r2SCAN run on CuTi₂Se₄ [Fd3̄m, No. 227] finished: EFG Vzz (Cu) = 0.00 ×10²¹ V/m², EFG Vzz (Ti) = 1.54 ×10²¹ V/m², EFG asymmetry parameter η at the Ti site = 0.00, absolute value of the nuclear quadrupole coupling constant of titanium = 9.21 MHz, highest Ti NQR frequency = 1.97 MHz, EFG Vzz (Se) = 3.14 ×10²¹ V/m²
r2SCAN run on Sc₄Ag₃Ga [R3̄m, No. 166] finished: EFG Vzz (Ga) = -0.33 ×10²¹ V/m², EFG asymmetry parameter η at the Ga site = 0.00, absolute value of the nuclear quadrupole coupling constant of gallium = 1.37 MHz, highest Ga NQR frequency = 0.684 MHz
r2SCAN run on Nb7Ni6 [R-3m] finished: EFG Vzz (Ni) = -0.70 ×10²¹ V/m², EFG asymmetry parameter η at the Ni site = 0.31, absolute value of the nuclear quadrupole coupling constant of nickel = 2.74 MHz, highest Ni NQR frequency = 1.39 MHz
r2SCAN run on Pd2PtCd [Cmmm] finished: EFG Vzz (Pd) = 3.66 ×10²¹ V/m², EFG asymmetry parameter η at the Pd site = 0.72, absolute value of the nuclear quadrupole coupling constant of palladium = 58.4 MHz, highest Pd NQR frequency = 16.2 MHz, EFG Vzz (Cd) = 4.12 ×10²¹ V/m², EFG asymmetry parameter η at the Cd site = 0.05
r2SCAN run on orthorhombic trilithium hexafluoroaluminate finished: EFG Vzz (Al) = 0.53 ×10²¹ V/m², EFG asymmetry parameter η at the Al site = 0.24, absolute value of the nuclear quadrupole coupling constant of aluminum = 1.87 MHz, highest Al NQR frequency = 0.556 MHz
r2SCAN run on Hf3AlB4 [Pmmm] finished: EFG Vzz (Al) = -0.48 ×10²¹ V/m², EFG asymmetry parameter η at the Al site = 0.39, absolute value of the nuclear quadrupole coupling constant of aluminum = 1.69 MHz, highest Al NQR frequency = 0.494 MHz
r2SCAN run on SnF₃ [Fm3̄m, No. 225] finished: EFG Vzz (F) = 13.8 ×10²¹ V/m², EFG asymmetry parameter η at the F site = 0.00
r2SCAN run on Ba2AlGe [Amm2] finished: EFG Vzz (Al) = 1.48 ×10²¹ V/m², EFG asymmetry parameter η at the Al site = 0.69, absolute value of the nuclear quadrupole coupling constant of aluminum = 5.25 MHz, highest Al NQR frequency = 1.46 MHz, EFG Vzz (Ge) = -3.11 ×10²¹ V/m², EFG asymmetry parameter η at the Ge site = 0.68
r2SCAN run on Y₂RuPtC [P4/mmm, No. 123] finished: EFG Vzz (C) = -3.54 ×10²¹ V/m², EFG asymmetry parameter η at the C site = 0.00
r2SCAN run on Na₆ZnF₈ [Fm3̄m, No. 225] finished: EFG Vzz (Na) = 0.56 ×10²¹ V/m², EFG asymmetry parameter η at the Na site = 0.59, absolute value of the nuclear quadrupole coupling constant of sodium = 1.40 MHz, highest Na NQR frequency = 0.737 MHz, EFG Vzz (Zn) = 0.00 ×10²¹ V/m²
r2SCAN+rVV10 run on KLi₂AcI₆ [R3, No. 146] finished: EFG Vzz (K) = 0.79 ×10²¹ V/m², EFG asymmetry parameter η at the K site = 0.00, absolute value of the nuclear quadrupole coupling constant of potassium = 1.16 MHz, highest K NQR frequency = 0.579 MHz, EFG Vzz (Ac) = 8.56 ×10²¹ V/m², EFG asymmetry parameter η at the Ac site = 0.00
r2SCAN run on Co₃Ru [P6̄m2, No. 187] finished: EFG Vzz (Ru) = 3.69 ×10²¹ V/m², EFG asymmetry parameter η at the Ru site = 0.00, absolute value of the nuclear quadrupole coupling constant of ruthenium = 41.1 MHz, highest Ru NQR frequency = 12.3 MHz
r2SCAN run on Sc₂(SeO₃)₃·3H₂O [R3c, No. 161] finished: EFG Vzz (Se) = -34.8 ×10²¹ V/m², EFG asymmetry parameter η at the Se site = 0.03
r2SCAN run on AgGa₃Al [P6₃mc, No. 186] finished: EFG Vzz (Ag) = 1.40 ×10²¹ V/m², EFG asymmetry parameter η at the Ag site = 0.00, EFG Vzz (Al) = -0.03 ×10²¹ V/m²
r2SCAN run on Sc₆CuAl₅ [Cmmm, No. 65] finished: EFG Vzz (Cu) = 0.12 ×10²¹ V/m², EFG asymmetry parameter η at the Cu site = 0.54, absolute value of the nuclear quadrupole coupling constant of copper = 0.620 MHz, highest Cu NQR frequency = 0.325 MHz
r2SCAN run on K₂TaO₃F [I4mm, No. 107] finished: EFG Vzz (Ta) = 15.7 ×10²¹ V/m², EFG asymmetry parameter η at the Ta site = 0.00, absolute value of the nuclear quadrupole coupling constant of tantalum = 1202 MHz, highest Ta NQR frequency = 258 MHz, EFG Vzz (F) = 3.92 ×10²¹ V/m², EFG asymmetry parameter η at the F site = 0.00
r2SCAN+rVV10 run on Rb₃PaGe₂Te₆ [C2/m, No. 12] finished: EFG Vzz (Pa) = 14.8 ×10²¹ V/m², EFG asymmetry parameter η at the Pa site = 0.02, EFG Vzz (Ge) = -1.60 ×10²¹ V/m², EFG asymmetry parameter η at the Ge site = 0.02, absolute value of the nuclear quadrupole coupling constant of germanium = 7.57 MHz, highest Ge NQR frequency = 1.26 MHz
r2SCAN+rVV10 run on LiPb₂GaCl₆ [R3, No. 146] finished: EFG Vzz (Li) = 0.011 ×10²¹ V/m², EFG asymmetry parameter η at the Li site = 0.00, absolute value of the nuclear quadrupole coupling constant of lithium = 0.011 MHz, highest Li NQR frequency = 0.005 MHz, EFG Vzz (Ga) = 0.67 ×10²¹ V/m², EFG asymmetry parameter η at the Ga site = 0.00
r2SCAN+rVV10 run on Rb₅NbS₄Cl₂ [Amm2, No. 38] finished: EFG Vzz (Nb) = 1.33 ×10²¹ V/m², EFG asymmetry parameter η at the Nb site = 0.98, absolute value of the nuclear quadrupole coupling constant of niobium = 10.3 MHz, highest Nb NQR frequency = 1.57 MHz, EFG Vzz (Cl) = -1.77 ×10²¹ V/m², EFG asymmetry parameter η at the Cl site = 0.03
r2SCAN run on La2CuSnS5 [Cmc21] finished: EFG Vzz (Cu) = 6.34 ×10²¹ V/m², EFG asymmetry parameter η at the Cu site = 0.31, absolute value of the nuclear quadrupole coupling constant of copper = 33.7 MHz, highest Cu NQR frequency = 17.1 MHz, EFG Vzz (Sn) = -3.37 ×10²¹ V/m², EFG asymmetry parameter η at the Sn site = 0.12
r2SCAN run on CaRhAg [Imma, No. 74] finished: EFG Vzz (Ca) = -0.59 ×10²¹ V/m², EFG asymmetry parameter η at the Ca site = 0.79, absolute value of the nuclear quadrupole coupling constant of calcium = 0.579 MHz, highest Ca NQR frequency = 0.116 MHz, EFG Vzz (Rh) = -5.04 ×10²¹ V/m², EFG asymmetry parameter η at the Rh site = 0.37
r2SCAN run on MgPd₁₂Ag₃ [P4/mmm, No. 123] finished: EFG Vzz (Mg) = -0.09 ×10²¹ V/m², EFG asymmetry parameter η at the Mg site = 0.00, absolute value of the nuclear quadrupole coupling constant of magnesium = 0.451 MHz, highest Mg NQR frequency = 0.135 MHz
r2SCAN run on Hf(Se2O5)(SeO4) [Cc] finished: EFG Vzz (Hf) = -6.73 ×10²¹ V/m², EFG asymmetry parameter η at the Hf site = 0.88, absolute value of the nuclear quadrupole coupling constant of hafnium = 548 MHz, highest Hf NQR frequency = 108 MHz
r2SCAN+U run on Mn₂HfTiO₆ [R3, No. 146] finished: EFG Vzz (Hf) = 6.78 ×10²¹ V/m², EFG asymmetry parameter η at the Hf site = 0.00, absolute value of the nuclear quadrupole coupling constant of hafnium = 552 MHz, highest Hf NQR frequency = 118 MHz, EFG Vzz (Ti) = 1.28 ×10²¹ V/m², EFG asymmetry parameter η at the Ti site = 0.00